monoclinic As₂Se₃, tantalum interstitial defect, at the chemical-potential limit giving the lowest formation energy, Δμ(Ta) = -2.36 eV (elemental reference) by r²SCAN+rVV10 with HSE06 band edges (remark: a lower state may be missing; not checked against measurements) -> defect formation energy at the valence band maximum (q = +3) 1.19 eV, defect formation energy at the valence band maximum (q = +2) 1.83 eV, defect formation energy at the valence band maximum (q = +1) 1.68 eV, defect formation energy at the valence band maximum (q = 0) 2.85 eV, defect formation energy at the valence band maximum (q = -1) 3.93 eV, defect formation energy at the valence band maximum (q = -2) 5.86 eV
diamond cubic Si, complex formed by substitutional sulfur and a carbon interstitial defect, charge +1, spin 1/2, about Cs symmetry, nucleus: S with 1 C at 1.74 Å and 2 Si at 2.26 Å, part of the defect, 1.74 Å from the atom with the most spin by HSE06 -> ³³S NQCC 30.3 MHz, nuclear quadrupole coupling asymmetry η 0.31, ∫(ρ↑ − ρ↓) dV over the atom's Voronoi cell 0.014 electrons, site-projected net spin of s character (PAW sphere) -0.002 electrons, spin-up minus spin-down p occupation in the atom's PAW sphere -0.014 electrons, integrated d spin density inside the atomic PAW sphere 0.017 electrons